Computed values

N on O's site near the interface of amorphous HfO2 on amorphous In2O3, 5.5 Å into the amorphous In2O3 from interface 1 by HISS (remark: one site in one model; shallow levels aren't counted; includes a wider rearrangement of the stack; a more oxidized form may be more stable) → thermodynamically stable charge state for all Fermi levels in the gap of amorphous In₂O₃ 5 e